Calculated properties

Within r²SCAN with spin–orbit coupling, holes in NaP15 (space group P-1) is found to have a Seebeck coefficient at 300 K (doping 1e+18 per cm³) of 671 μV/K, a Seebeck coefficient at 300 K (doping 1e+19 per cm³) of 472 μV/K, a Seebeck coefficient at 300 K (doping 1e+20 per cm³) of 275 μV/K and a Seebeck coefficient at 300 K (doping 1e+21 per cm³) of 81 μV/K. Holes in NaNbO3 (space group R3c) was studied in r²SCAN with spin–orbit coupling, where its Seebeck coefficient at 300 K (doping 1e+18 per cm³) equals 820 μV/K, its Seebeck coefficient at 300 K (doping 1e+19 per cm³) equals 622 μV/K, its Seebeck coefficient at 300 K (doping 1e+20 per cm³) equals 424 μV/K and its Seebeck coefficient at 300 K (doping 1e+21 per cm³) equals 226 μV/K. Hole transport in Mg2GaSbN4 (space group Pmn21) was studied in r²SCAN with spin–orbit coupling, where its Seebeck coefficient at 300 K (doping 1e+18 per cm³) equals 654 μV/K, its Seebeck coefficient at 300 K (doping 1e+19 per cm³) equals 457 μV/K, its Seebeck coefficient at 300 K (doping 1e+20 per cm³) equals 266 μV/K and its Seebeck coefficient at 300 K (doping 1e+21 per cm³) equals 110 μV/K. Hole transport in dolomite-type BaSn(BO3)2 was studied in HSE06 with spin–orbit coupling (remark: The holes are so heavy that they may hop rather than move in bands, which the calculation assumes), where its Seebeck coefficient at 300 K (doping 1e+18 per cm³) equals 801 μV/K, its Seebeck coefficient at 300 K (doping 1e+19 per cm³) equals 602 μV/K, its Seebeck coefficient at 300 K (doping 1e+20 per cm³) equals 404 μV/K and its Seebeck coefficient at 300 K (doping 1e+21 per cm³) equals 207 μV/K. N-type carriers in hexagonal antiperovskite Ba3SbN was studied in HSE06 with spin–orbit coupling, where its Seebeck coefficient at 300 K (doping 1e+18 per cm³) equals -433 μV/K, its Seebeck coefficient at 300 K (doping 1e+19 per cm³) equals -246 μV/K, its Seebeck coefficient at 300 K (doping 1e+20 per cm³) equals -97 μV/K and its Seebeck coefficient at 300 K (doping 1e+21 per cm³) equals -45 μV/K. Hole transport in LaY2N3 (space group C2/m) was studied in HSE06 with spin–orbit coupling, where its Seebeck coefficient at 300 K (doping 1e+18 per cm³) equals 540 μV/K, its Seebeck coefficient at 300 K (doping 1e+19 per cm³) equals 347 μV/K, its Seebeck coefficient at 300 K (doping 1e+20 per cm³) equals 191 μV/K and its Seebeck coefficient at 300 K (doping 1e+21 per cm³) equals 80 μV/K. Within HSE06 with spin–orbit coupling, n-type carriers in Ag2MgSiSe3S (space group Cm) is found to have a Seebeck coefficient at 300 K (doping 1e+18 per cm³) of -285 μV/K, a Seebeck coefficient at 300 K (doping 1e+19 per cm³) of -115 μV/K and a Seebeck coefficient at 300 K (doping 1e+20 per cm³) of -30 μV/K. Holes in CdGaSbSe (space group R3m) was studied in r²SCAN with spin–orbit coupling (remark: The undoped crystal's own electrons and holes change the coefficient by 10 μV/K or more up to 10¹⁸ per cm³ at 600 K and up to 10¹⁸ at 900 K, and the second set's often at heavier doping and lower temperature too. Those values hang on the gap, and on giving electrons and holes the same relaxation time. r2SCAN usually makes a gap too narrow. HSE06 gives these bands a gap of 0.74 eV), where its Seebeck coefficient at 300 K (doping 1e+18 per cm³) equals 303 μV/K, its Seebeck coefficient at 300 K (doping 1e+19 per cm³) equals 138 μV/K and its Seebeck coefficient at 300 K (doping 1e+20 per cm³) equals 61 μV/K. Within HSE06 with spin–orbit coupling, n-type carriers in Sr3GeN3 (space group R-3) is found to have a Seebeck coefficient at 300 K (doping 1e+18 per cm³) of -479 μV/K, a Seebeck coefficient at 300 K (doping 1e+19 per cm³) of -284 μV/K, a Seebeck coefficient at 300 K (doping 1e+20 per cm³) of -111 μV/K and a Seebeck coefficient at 300 K (doping 1e+21 per cm³) of -24 μV/K. N-type carriers in Cu2ScGaO4 (space group P-3m1) was studied in HSE06 with spin–orbit coupling, where its Seebeck coefficient at 300 K (doping 1e+18 per cm³) equals -403 μV/K, its Seebeck coefficient at 300 K (doping 1e+19 per cm³) equals -213 μV/K and its Seebeck coefficient at 300 K (doping 1e+20 per cm³) equals -70 μV/K. Holes in Ba2BiInSe5 (space group Cmc21) was studied in r²SCAN with spin–orbit coupling, where its Seebeck coefficient at 300 K (doping 1e+18 per cm³) equals 548 μV/K, its Seebeck coefficient at 300 K (doping 1e+19 per cm³) equals 352 μV/K, its Seebeck coefficient at 300 K (doping 1e+20 per cm³) equals 171 μV/K and its Seebeck coefficient at 300 K (doping 1e+21 per cm³) equals 32 μV/K. Hole transport in alpha-V2O5 was studied in r²SCAN with spin–orbit coupling, where its Seebeck coefficient at 300 K (doping 1e+18 per cm³) equals 702 μV/K, its Seebeck coefficient at 300 K (doping 1e+19 per cm³) equals 504 μV/K, its Seebeck coefficient at 300 K (doping 1e+20 per cm³) equals 308 μV/K and its Seebeck coefficient at 300 K (doping 1e+21 per cm³) equals 133 μV/K. Within r²SCAN with spin–orbit coupling, hole transport in NbO2 (space group I41/a) (remark: The undoped crystal's own electrons and holes change the coefficient by 10 μV/K or more up to 10¹⁹ per cm³ at 600 K and up to 10²⁰ at 900 K, and the second set's often at heavier doping and lower temperature too. Those values, of which some even have their sign reversed, hang on the gap, and on giving electrons and holes the same relaxation time. r2SCAN usually makes a gap too narrow. HSE06 gives these bands a gap of 1.27 eV) is found to have a Seebeck coefficient at 300 K (doping 1e+18 per cm³) of 729 μV/K, a Seebeck coefficient at 300 K (doping 1e+19 per cm³) of 531 μV/K, a Seebeck coefficient at 300 K (doping 1e+20 per cm³) of 333 μV/K and a Seebeck coefficient at 300 K (doping 1e+21 per cm³) of 136 μV/K. Hole transport in Ba3Al3P5 (space group R-3c) was studied in r²SCAN with spin–orbit coupling, where its Seebeck coefficient at 300 K (doping 1e+18 per cm³) equals 610 μV/K, its Seebeck coefficient at 300 K (doping 1e+19 per cm³) equals 412 μV/K, its Seebeck coefficient at 300 K (doping 1e+20 per cm³) equals 216 μV/K and its Seebeck coefficient at 300 K (doping 1e+21 per cm³) equals 34 μV/K. Within r²SCAN with spin–orbit coupling, n-type carriers in Cs2SnSe3 (space group C2/m) is found to have a Seebeck coefficient at 300 K (doping 1e+18 per cm³) of -582 μV/K, a Seebeck coefficient at 300 K (doping 1e+19 per cm³) of -386 μV/K, a Seebeck coefficient at 300 K (doping 1e+20 per cm³) of -204 μV/K and a Seebeck coefficient at 300 K (doping 1e+21 per cm³) of -70 μV/K. Hole transport in Hg2Ge2AsP3 (space group C2) was studied in r²SCAN with spin–orbit coupling (remark: The undoped crystal's own electrons and holes change the coefficient by 10 μV/K or more up to 10¹⁸ per cm³ at 300 K, up to 10¹⁹ at 600 K and up to 10¹⁹ at 900 K, and the second set's often at heavier doping and lower temperature too. Those values, of which some even have their sign reversed, hang on the gap, and on giving electrons and holes the same relaxation time. r2SCAN usually makes a gap too narrow. HSE06 gives these bands a gap of 0.49 eV), where its Seebeck coefficient at 300 K (doping 1e+18 per cm³) equals 271 μV/K, its Seebeck coefficient at 300 K (doping 1e+19 per cm³) equals 166 μV/K, its Seebeck coefficient at 300 K (doping 1e+20 per cm³) equals 90 μV/K and its Seebeck coefficient at 300 K (doping 1e+21 per cm³) equals 41 μV/K. N-type carriers in RbAl(SO4)2 (space group P-3m1) was studied in r²SCAN with spin–orbit coupling, where its Seebeck coefficient at 300 K (doping 1e+18 per cm³) equals -410 μV/K, its Seebeck coefficient at 300 K (doping 1e+19 per cm³) equals -219 μV/K and its Seebeck coefficient at 300 K (doping 1e+20 per cm³) equals -72 μV/K. Within HSE06 with spin–orbit coupling, n-type carriers in Lu2(CN2)3 (space group R-3c) is found to have a Seebeck coefficient at 300 K (doping 1e+18 per cm³) of -707 μV/K, a Seebeck coefficient at 300 K (doping 1e+19 per cm³) of -509 μV/K, a Seebeck coefficient at 300 K (doping 1e+20 per cm³) of -312 μV/K and a Seebeck coefficient at 300 K (doping 1e+21 per cm³) of -129 μV/K. Hole transport in ScSiTe3 (space group P-31m) was studied in HSE06 with spin–orbit coupling, where its Seebeck coefficient at 300 K (doping 1e+18 per cm³) equals 420 μV/K, its Seebeck coefficient at 300 K (doping 1e+19 per cm³) equals 235 μV/K, its Seebeck coefficient at 300 K (doping 1e+20 per cm³) equals 105 μV/K and its Seebeck coefficient at 300 K (doping 1e+21 per cm³) equals 26 μV/K. Electrons in Y3TaO7 (space group P-1) was studied in r²SCAN with spin–orbit coupling, where its Seebeck coefficient at 300 K (doping 1e+18 per cm³) equals -648 μV/K, its Seebeck coefficient at 300 K (doping 1e+19 per cm³) equals -450 μV/K, its Seebeck coefficient at 300 K (doping 1e+20 per cm³) equals -252 μV/K and its Seebeck coefficient at 300 K (doping 1e+21 per cm³) equals -76 μV/K. Hole transport in ZnGa2Te2S2 (space group P1) was studied in HSE06 with spin–orbit coupling, where its Seebeck coefficient at 300 K (doping 1e+18 per cm³) equals 509 μV/K, its Seebeck coefficient at 300 K (doping 1e+19 per cm³) equals 314 μV/K, its Seebeck coefficient at 300 K (doping 1e+20 per cm³) equals 143 μV/K and its Seebeck coefficient at 300 K (doping 1e+21 per cm³) equals 46 μV/K. Within HSE06 with spin–orbit coupling, n-type carriers in Ca5Ta4O15 (space group P-3m1) is found to have a Seebeck coefficient at 300 K (doping 1e+18 per cm³) of -513 μV/K, a Seebeck coefficient at 300 K (doping 1e+19 per cm³) of -320 μV/K, a Seebeck coefficient at 300 K (doping 1e+20 per cm³) of -162 μV/K and a Seebeck coefficient at 300 K (doping 1e+21 per cm³) of -69 μV/K. N-type carriers in Ge2SiO6 (space group C2/c) was studied in HSE06 with spin–orbit coupling, where its Seebeck coefficient at 300 K (doping 1e+18 per cm³) equals -402 μV/K, its Seebeck coefficient at 300 K (doping 1e+19 per cm³) equals -211 μV/K and its Seebeck coefficient at 300 K (doping 1e+20 per cm³) equals -68 μV/K. Electrons in Sr5Si3 (space group I4/mcm) was studied in HSE06 with spin–orbit coupling, where its Seebeck coefficient at 300 K (doping 1e+18 per cm³) equals 41 μV/K, its Seebeck coefficient at 300 K (doping 1e+19 per cm³) equals 38 μV/K, its Seebeck coefficient at 300 K (doping 1e+20 per cm³) equals 5 μV/K and its Seebeck coefficient at 300 K (doping 1e+21 per cm³) equals -27 μV/K.